Calculated properties

At the CCSD(T)//ωB97X-D3(BJ) level, e + WHCl4 → H + WCl4+ + 2e (dissociative ionization, gas phase) (remark: not checked against measurements) shows a thermochemical threshold at 0 K of 10.04 eV. According to r2SCAN, O interstitial defect in a low-density amorphous InGaZnO4 network (5.24 g cm⁻³) (at a site where it rests at charge 0 as a peroxide ion, with O bonded to Ga at 1.87 Å, Zn at 2.11 Å, and O bonded to Ga at 1.91 Å, In at 2.54 Å, Fermi level at the conduction band minimum, against ½O2) (remark: a learned potential made the glass; not checked against measurements, and a related check on crystals missed; a single hole may be bound too weakly; one site in one model; a lower form of another sort isn't counted; the holes would rather be in the valence band) has a charged-state formation energy (q = -1) of 0.49 eV. At the rev-vdW-DF2 level, TiBr4* → TiBr3* + Br* on Si-terminated C54-TiSi2(111) with 10.3 Cl/nm² preadsorbed (lateral cell area: 1.36 nm²) (remark: this method missed its lab check on clean surfaces' barriers; the layer has a lower arrangement that the search missed; the saddle has no imaginary mode on a rigid slab; the surface itself rearranges; counts from the reactant's rearranged layer; the top may be too high, as its layer is in a higher form than the reactant's; may include a further rebuilding of the surface; it binds differently on the clean surface) shows a change in apparent activation energy relative to the clean surface, both measured from the gas phase of 1.35 eV. According to CCSD(T)//ωB97X-D3(BJ), the gas-phase dissociation GeMe2(OMe) → GeMe2 + OCH3 (remark: not checked against measurements; a structure keeps a stray imaginary mode) has a dissociation energy at 0 K of 2.73 eV. At the rev-vdW-DF2 on r²SCAN+rVV10 geometries level, the reaction Si-CH3 + HF → Si-F + CH4 of one molecule with one Si-CH3 bond in porous organosilicate glass (SiCOH) with a CH3:Si ratio of 2:3 (Si27C18O45H54 model) (lowest among the bonds of this kind examined) (remark: barely checked against measurements; the glass is a bond-switching model; probably about 0.2 eV too low, to judge by coupled cluster on molecules) shows a saddle-point energy (isolated molecule + pristine glass taken as zero) of 1.27 eV. At the PBEsol + non-self-consistent spin-orbit coupling on rescaled r²SCAN geometries level, metallic rhodium (space group No. 225) (remark: not checked against measurements) shows a bulk ballistic conductance per unit area along [011] at 300 K of 2.28 ×10¹⁵ S/m². According to r²SCAN-D4//ωB97X-D3(BJ), dissociative attachment (e + IrF → Ir⁻ + F, gas phase) (remark: not checked against measurements; includes a large, rough spin-orbit shift) has a thermochemical threshold at 0 K of 2.73 eV. At the r²SCAN+rVV10 level, Na adatom on free-standing 1H-WSe2 monolayer with a W monovacancy (remark: not checked against measurements; a trap on the path costs more to leave; from below, a trap on the path costs more to leave; leaving the opening costs more) shows a penetration barrier from above, relative to the landing site of 1.04 eV and a ΔE‡ for upward passage through the sheet, relative to the landing site on the lower face of 1.04 eV. At the binary-encounter-Bethe (BEB) theory on Hartree-Fock orbitals with an ωB97M-V threshold level, gaseous IrMe (name: methyliridium) (remark: not checked against measurements; Hartree-Fock's electronic state may differ from DFT's) shows a 70 eV total electron ionisation (EI) cross-section of 9.48 Å², a 100 eV total electron ionisation (EI) cross-section of 9.13 Å², a 200 eV total electron ionisation (EI) cross-section of 7.22 Å², a 500 eV total electron ionisation (EI) cross-section of 4.25 Å² and a 1000 eV total electron ionisation (EI) cross-section of 2.58 Å². According to r2SCAN, a P_Si-P_Si pair in β-trisilicon tetranitride (charge 0, atom: N with 1 P at 1.54 Å and 1 Si at 1.67 Å, 1.5 Å from the defect) has a N Bader charge q (ground state) of -2.13 e and a change in N Bader charge relative to the perfect crystal of 0.18 e. At the r2SCAN level, an O vacancy with added S near the interface of amorphous SiO2 on amorphous InGaZnO4 (1.2 Å into the amorphous InGaZnO4 from interface 2) (remark: one site in one model; includes a wider rearrangement of the stack; a lower structure may be missing; not checked against measurements) shows a sulfur binding energy (positive when bound, relative to the free atom) for E_F at the top of the valence band of amorphous InGaZnO4 of 2.39 eV and a detachment energy of sulfur as a free atom when the Fermi level lies at midgap of amorphous InGaZnO4 of 3.90 eV. According to r²SCAN+rVV10, pivalic acid adsorbed on clean Cu(111) (slab cell with a surface area of 0.88 nm²) has a shortest adsorbate–surface O–Cu distance (O of the adsorbate, Cu of the surface) of 2.08 Å and a net QTAIM (Bader) charge of the adsorbed species of -0.04 e. According to RPBE-D3//r²SCAN+rVV10, SiH2(NEt2)2 adsorbed on hydroxylated rutile SnO2(110), with 4.7 terminal OH and 4.7 bridging OH per nm² (coverage 0.58 per nm², intact) (remark: not checked against measurements; the gap nearly closes, so it's sensitive to the cell and method; depends on the slab's thickness; at best metastable, as a reacted form is lower in r2SCAN+rVV10) has an adsorption energy E_ads (negative = exothermic) of -0.80 eV. According to harmonic transition-state theory on RPBE//rev-vdW-DF2, C2H6(a) → C2H5(a) + H(a) on the Ru(0001) facet (remark: the reactant is unbound in this method, so this means little) has a log10(k_1/s⁻¹), forward step, T = 200 °C of 4.4, a log10(k_1/s⁻¹), forward step, T = 300 °C of 5.8 and a log10(k_1/s⁻¹), forward step, T = 400 °C of 6.8. According to CCSD(T)//ωB97X-D3(BJ), the electron-attachment-induced fragmentation of vapor-phase AlH2Cl into AlH2⁻ and neutral Cl (remark: not checked against measurements) has a thermochemical threshold at 0 K of 4.02 eV. At the PBE0-D3(BJ)//ωB97X-D3(BJ) level, the gas-phase dissociative electron attachment e⁻ + RuMe2 → RuMe⁻ + CH3 (remark: not checked against measurements) shows a thermochemical threshold at 0 K of 1.64 eV. According to PBEsol on HSE06 geometries, Zr_i in m-zirconium oxide (charge -1, spin 1/2, about C1 symmetry, nucleus: Zr with 7 O at 2.04 to 2.34 Å, 4.19 Å from the atom with the most spin) has a Voronoi spin population of the atom of -0.020 electrons. At the r²SCAN on HSE06 geometries level, a Vac_C-H_i pair in 4H-carborundum (4H polytype, charge 0, spin 1/2, on the quasi-cubic site of C, about Cs symmetry, nucleus: Si with 1 H at 1.56 Å and 3 C at 1.86 to 1.88 Å, 3.26 Å from the atom with the most spin) (remark: the isotropic part lacks core polarization) shows a ²⁹Si a_iso of -171 MHz and an axial component b of the ²⁹Si hyperfine tensor (A∥ = a + 2b) of -22.5 MHz. At the r2SCAN level, H_i in alpha-quartz silicon dioxide (space group No. 154) (overall spin moment 1 μB when the defect charge is 0, 0 μB when it is -1) (remark: one charge is never the lowest (negative U)) shows an offset ΔQ of the potential energy curve minima for charge states 0 and -1 of 4.37 amu^½ Å and a largest atomic displacement between the 0 and -1 charge states of 0.60 Å. According to LAK on r²SCAN geometries, an O atom (bonded to 1 In, 1 Ga and 2 Zn; 3.65 Å from the defect) at interstitial H (charge -1; as a hydroxyl; nearest metals Zn at 2.5 Å, Zn at 2.6 Å, Zn at 2.6 Å, In at 2.9 Å and In at 2.9 Å) in amorphous In-Ga-Zn oxide (In:Ga:Zn = 5:1:3) (remark: such values missed their lab check; a learned potential made the glass; metals trap two of the electrons, and in HSE06 such forms are almost never as stable as charge +1; includes a lasting rearrangement of the glass) has a ¹⁷O quadrupolar coupling constant C_Q of 3.43 MHz. At the DD-r²SCAN level, a Vac_Si-Cl_i pair in elemental silicon-I (lowest formation energy configuration for each q) shows a lowest of the three principal elastic dipole components, charge +2, Fermi level pinned to the VBM (positive = lattice dilation) of 4.3 eV, an intermediate principal component of the defect elastic dipole in charge state +2, Fermi energy at the valence-band maximum, positive for a defect that expands the host of 7.9 eV and a P_max(q = +2, E_F = E_VBM), largest eigenvalue of the elastic dipole tensor (positive = expansion) of 8.6 eV. At the harmonic transition-state theory on optB88-vdW//rev-vdW-DF2 level, the surface reaction TaI2(a) → TaI(a) + I(a) on the N termination of ε-TaN(10-11) (remark: the same calculation in rev-vdW-DF2 missed its lab check on barriers) shows a log10(k_1/s⁻¹), forward step, T = 200 °C of 12.0, a log10(k_1/s⁻¹), forward step, T = 300 °C of 12.1, a log10(k_1/s⁻¹), forward step, T = 400 °C of 12.2 and a lg(k_rev/s⁻¹) at 300 °C, site-normalised, unit coverages of 10.0. According to RPBE//rev-vdW-DF2, the reaction CH3NC* + O* → CH2NC* + OH* on the Ni(111) surface (remark: not checked against measurements) has a surface reaction energy ΔE, each adsorbate in its own cell of 0.70 eV. At the r²SCAN+rVV10 level, wurtzite ZnO with Ca on 25% of the cation sites ((0001) film at -3% biaxial strain, one quasi-random Zn36Ca12O48 cell) (remark: not checked against measurements) shows a piezoelectric coupling coefficient k_t^2 of 9.7 %. According to HSE06 on r²SCAN geometries, an O atom (bonded to 3 In and 1 Ga; 3.96 Å from the defect) at interstitial H (charge +1; as a hydroxyl; nearest metals Zn at 2.4 Å, In at 2.6 Å, Ga at 2.6 Å, In at 2.7 Å and In at 2.8 Å) in amorphous In-Ga-Zn oxide (In:Ga:Zn = 10:1:1) (remark: such values missed their lab check; a learned potential made the glass) has a ¹⁷O quadrupolar coupling constant C_Q of 2.85 MHz. According to rev-vdW-DF2, an ordered monolayer of the thiol C12H10S (R-SH → RS* + H*, R = biphenyl-4-yl, H* on a surface anion) on pristine anatase TiO2(101) (5.17 × 10¹⁴ molecules/cm², 2 per cell) (remark: this kind of calculation missed its lab check) has a monolayer thickness (top atom of the uncoated surface to top atom of the molecules, excluding H) of 10.1 Å. According to ωB97M-V//ωB97X-D3(BJ), gaseous WF4(NH2) (name: amidotetrafluorotungsten) (remark: not checked against measurements) has a vertical ionization energy of 9.06 eV, an IE_ad of 8.60 eV, a vertical EA of 1.00 eV, an adiabatic electron affinity (AEA) of 1.57 eV and a first VDE of the corresponding monoanion of 2.28 eV. According to scalar-relativistic r²SCAN, a free pair of neutral hydrogen and calcium atoms (unrestricted formalism, lowest electronic state obtained) has a net number of unpaired electrons at 0.9 Å of 1, a net number of unpaired electrons at 1 Å of 1, a net number of unpaired electrons at 1.1 Å of 1, a net number of unpaired electrons at 1.2 Å of 1, a net number of unpaired electrons at 1.3 Å of 1 and a net number of unpaired electrons at 1.4 Å of 1. According to scalar-relativistic MP2, an isolated pair of neutral Se and Y atoms (lowest electronic state found, relative to the separate atoms) (remark: not checked against measurements; less sure, as one determinant describes the pair poorly) has an interatomic potential at 0.5 Å of 2113.7 eV and an interatomic potential at 1.3 Å of 50.12 eV. According to rev-vdW-DF2, the reaction CH2NH* → CH2* + NH* on Mo/Si-terminated tetragonal MoSi2(110) (remark: this method missed its lab check) has an activation energy from the adsorbed reactant of 1.39 eV and a TS energy vs. gas-phase reactant of -0.77 eV. At the B3LYP-D4/C-PCM level, the second transition state in the aqueous cleavage of the Ti-O bond of Ti(OH)3-OTi(OH)3 (a cluster model of TiO2) by H2O2 (keeping its O-O bond) (3 further explicit waters, etchant at 1 mol/L, a path on which the metal first binds the new group; at this point: 2 H transfers) shows a d(Ti–O) for the bond to the leaving group of 1.857 Å and an absolute value of the imaginary frequency of 397 cm-1. According to binary-encounter-Bethe (BEB) theory on Hartree-Fock orbitals with an ωB97M-V threshold, gaseous NF3 (name: nitrogen trifluoride) (remark: not checked against measurements) has a 15 eV total electron ionisation (EI) cross-section of 0.0528 Å², a 20 eV total electron ionisation (EI) cross-section of 0.292 Å², a 30 eV total electron ionisation (EI) cross-section of 1.46 Å², a 50 eV total electron ionisation (EI) cross-section of 3.09 Å², a 70 eV total electron ionisation (EI) cross-section of 3.89 Å² and a 100 eV total electron ionisation (EI) cross-section of 4.35 Å².